Computed values

Compound	Space group	Method	Density [g/cm³]	Energy above competing phases [meV/atom]	Cohesive energy [eV/atom]	States at Fermi level [per eV per atom]
Mn3Co2Si3	Pn-3m	PBE	7.01	36	4.85	0.20